Q: What does r²SCAN give for Fe2Co5Be in Pbam?
A: The net spin moment is 1.75 μB per atom.

Task: estimate the r²SCAN result for NaAsTeO6 in P-31c.
Answer: net spin moment 0.00 μB per atom